First-principles data

- hafnium orthosilicate in I4_1/amd, interstitial Ge atom (Ge(i)), in the lowest-energy configuration along its migration path: DFT (r2SCAN) (remark: depends on the cell's size; a rival form or path lies close; not checked against measurements) relaxation volume (charge state +4, electron reservoir at the VBM) 16.0 Å³, relaxation volume ΔV_rel of the +4 charge state, Fermi energy at the conduction band edge 31.9 Å³
- silicon vacancy near the interface between SiO2 and Si0.75Ge0.25(110) strained to the Si lattice, z = 0.8 Å into Si0.75Ge0.25, with z = 0 at interface 2, site surrounded by 1 O and 3 Si nearest neighbours: DFT (r2SCAN) (remark: one site in one model; includes a wider rearrangement of the stack; not converged with the cell's size; the same calculation in HSE06 missed its lab check) effective correlation energy U_eff at charge state -1 0.56 eV
- CH2OH on F-precovered Rh(111) (11.9 F/nm²), 1.01 nm² of surface per periodic cell: optB88-vdW//rev-vdW-DF2 (remark: the same calculation in rev-vdW-DF2 missed its lab check on clean surfaces; includes a transfer of charge that depends on the cell, and is probably overstated; it binds differently on the clean surface) change in adsorbate binding energy from the clean surface (positive = weakened, negative = strengthened) -1.04 eV
- amorphous In-Zn oxide (In:Zn = 1:1), O atom (bonded to 4 In; 3.45 Å from the defect) at an O vacancy holding one H (charge -1; as H on metal; the missing O was bonded to 1 In and 3 Zn; nearest metals Zn at 2.2 Å, Zn at 2.2 Å, Zn at 2.2 Å, In at 2.3 Å and Zn at 2.7 Å): HSE06 on r2SCAN geometries (remark: such values missed their lab check; a learned potential made the glass; it may ionize in a larger cell; metals trap two of the electrons, and in HSE06 such forms are almost never as stable as charge +1) electric quadrupole coupling constant C_Q of the O-17 nucleus 1.51 MHz
- CH3CHC* → CH2CHC* + H* on Al/Cu-terminated θ-CuAl2(101): optB88-vdW//rev-vdW-DF2 (remark: not checked against measurements) reaction energy relative to isolated adsorbed species, without coadsorbate interactions 0.31 eV
- gaseous RhCp(vtms), name: (cyclopentadienyl)(vinyltrimethylsilane)rhodium: G0W0@ωB97X-D3(BJ)//ωB97X-D3(BJ) (remark: not checked against measurements) negative of the energy of occupied level 19 relative to vacuum, counted from the highest, degenerate levels grouped 17.6 eV, negative of the energy of occupied level 20 relative to vacuum, counted from the highest, degenerate levels grouped 18.0 eV, negative of the energy of occupied level 21 relative to vacuum, counted from the highest, degenerate levels grouped 18.5 eV, negative of the energy of occupied level 22 relative to vacuum, counted from the highest, degenerate levels grouped 21.9 eV, negative of the energy of occupied level 23 relative to vacuum, counted from the highest, degenerate levels grouped 22.5 eV, negative of the energy of occupied level 24 relative to vacuum, counted from the highest, degenerate levels grouped 22.6 eV
- a-InGaZnO4 (6.9 OH/nm²), band of the O-H stretch of hydrogen-bonded OH bonded to Ga and In (one mode per cell) at the reacting site before the step O-AlCl2* + H2O → O-AlCl(OH)* + HCl (earlier: AlCl3 monomer binds at O-H and loses Cl as HCl), cell covering 1.2 square nanometres: r2SCAN+rVV10 (remark: one small patch, and a learned potential made the glass) ⟨d⟩ of the stretching bonds 0.984 Å, Cartesian interatomic force constant along the bond 39.3 eV/Å², H-bond contact distance between H and O 1.77 Å
- adsorbed Ni(PF3)4 on NiSi(111) (mixed Ni/Si termination, Ni precoverage 7.8 nm⁻²), 1.54 nm² of surface per periodic cell: r2SCAN+rVV10//rev-vdW-DF2 (remark: the same calculation in rev-vdW-DF2 missed its lab check on clean surfaces; an adsorbed state may be short-lived) binding energy to the surface (negative if bound) -1.04 eV
- (0001) surface of β-Si3N4 with NH2 and NH coverages of 6.0 and 6.0 nm⁻², C atom (in C5H13O2Si; bonded to 3 H and O; 2.1 Å above the adsorbate-free surface's top heavy atom) of the adsorbed product of the step N-H* + Si(nPr)(OMe)3 → N-Si(nPr)(OMe)2* + MeOH, 0.67 nm⁻² coverage: HSE06 ΔSCF on r2SCAN+rVV10 geometries (remark: not checked against measurements; the product may have lower forms) core-level C 1s binding-energy shift (relative to C bonded to 3 H and O in gaseous Si(nPr)(OMe)3, a mean over 3 such atoms) -1.54 eV
- amorphous Ga-Zn mixed oxide with a molar Ga-to-Zn ratio of 1:2, Zn atom (with a share of the trapped electrons; neighbours O at 2.00, 2.18 and 2.19 Å; nearest metal Ga at 2.52 Å; 1.5 Å from the defect) at an O vacancy (charge 0; the missing O was bonded to 2 Ga and 1 Zn; nearest metals Zn at 1.5 Å, Ga at 1.9 Å, Ga at 2.4 Å, Zn at 3.2 Å and Zn at 3.4 Å): LAK on r2SCAN geometries (remark: such values missed their lab check; a learned potential made the glass) zinc-67 quadrupolar coupling C_Q -29.1 MHz, asymmetry parameter η of the electric field gradient tensor 0.11
- amorphous In-Zn oxide (In:Zn = 1:2), In atom (bonded to 5 O; to 6 O without the defect; 2.56 Å from the defect) at an O vacancy (charge 0; the missing O was bonded to 2 In and 2 Zn; nearest metals Zn at 1.5 Å, Zn at 1.6 Å, In at 2.3 Å, In at 2.6 Å and Zn at 2.9 Å): DFT (r2SCAN) (remark: not checked against measurements; a learned potential made the glass; with the core hole its sign may differ) initial-state indium 1s core-electron binding energy minus its mean value in the film without defects 0.12 eV, initial-state ΔBE(In 1s) vs. the same atom without the defect 0.24 eV
- baddeleyite (zirconium dioxide), substitutional Tc on the Zr site (Tc(Zr)), net magnetization 3 μB (q = 0), 2 μB (q = -1): DFT (r2SCAN) (remark: the host also self-traps holes; such barriers missed their lab check, and real ones can be far lower) classical barrier for hole capture at charge state -1 (configuration-coordinate diagram) 2.34 eV, Marcus hole-capture barrier, q = -1 2.43 eV
- tetragonal STO, substitutional Ir on the Ti site (Ir(Ti)), charge +2, spin 3/2, about C1 symmetry, nucleus: O with 1 Ir at 1.89 Å, 1 Ti at 2.12 Å and 2 Sr at 2.67 to 2.77 Å, 1.89 Å from the atom with the most spin, mean of 2 alike: PBEsol on HSE06 geometries (remark: some of the distortion may be the host's own) isotropic ¹⁷O hyperfine constant A_iso -2.02 MHz, ¹⁷O anisotropic HFCC A_aniso (A∥ = A_iso + 2A_aniso) 5.79 MHz, CQ(¹⁷O) -4.58 MHz, ∫(ρ↑ − ρ↓) dV over the atom's Voronoi cell 0.231 electrons
- gas-phase oxidative addition Rh(hfac)(CO) + Si2H6 → Rh(SiH3)2(hfac)(CO), hfac: hexafluoroacetylacetonate: ωB97X-D3(BJ) Rh partial charge in the first reactant (Hirshfeld scheme) 0.31 e, Si-Si bond length (reacting bond, second reactant) 2.33 Å, MBO(Si–Si) for the reacting bond in the second reactant 0.95, q_Hirshfeld(Si) at the reaction site in reactant 2 0.2 e
- H2O on Ir(211) in the presence of preadsorbed acac (1.6 ligands/nm²), 1.82 nm² cell, acac: acetylacetonate: optB88-vdW//rev-vdW-DF2 (remark: the same calculation in rev-vdW-DF2 missed its lab check on clean surfaces; the layer rearranges into a lower form than its reference; the search may have missed a lower arrangement of the layer; the clean surface's cell may differ in width) change in adsorbate binding energy from the clean surface (positive = weakened, negative = strengthened) -0.13 eV
- amorphous In-Ga mixed oxide with a molar In-to-Ga ratio of 3:1, In atom (bonded to 7 O at 2.14 to 2.58 Å), sample 5, generated by quenching, no defect introduced: LAK on r2SCAN geometries (remark: such values missed their lab check, which had only other elements; a learned potential made the glass) C_Q (e²qQ/h) of ¹¹⁵In 61 MHz